DFT results

HgZn₄SeTe₄ [Cm] / vdW-DF-cx / hole mass (harmonic mean over directions): 0.402 m_e
W5TiN6 [P3m1] / DFT-PBEsol (remark: doubtful: two programs disagree under PBEsol) / energy of formation: -0.41 eV per atom
Pb₂Zn₂S₃Te [Amm2], 1 GPa / DFT-HSE06 / longest distance from Pb to its first shell of neighbours: 3.297 Å / change in volume: -2.319 %
PtPd₂Te₃Se₃ [P3m1] / DFT-PBEsol / volume: 21.6 Å³ per atom
BaInVF6 [P3m1], spins up-up-down / HSE12 / net moment: 0.07 μB per atom
Mn₄Ir₃PtSn₄ [P4̄3m], tetrahedral spin order / DFT-PBEsol / calculated band gap: 0.00 eV
GeSc₂S₄ [Cmme] / DFT-PBEsol (remark: doubtful: it relaxed to a cell whose proportions differ from the given one's by over 8%) / volume: 19.9 Å³ per atom
Sr₂Pt₄Ga₃Al [P4̄m2], +2% uniaxial deformation along [001], cell otherwise fixed / DFT-r2SCAN / density of states within about 0.2 eV of the Fermi level: 0.464 states/eV per atom / energy relative to the unstrained cell: 2.920 meV/atom / uniaxial stress, positive in tension: 2.677 GPa